An Ir-on-Al substitution in cubic ordered AlSb0.75As0.25 in P-43m, #215 (alloy with ordered site occupancies) was studied in r2SCAN+rVV10 (remark: this charge state isn't settled), where its iridium Bader net charge at a total defect charge of 0 equals -0.56 e and its iridium Bader net charge at a total defect charge of -1 equals -0.60 e.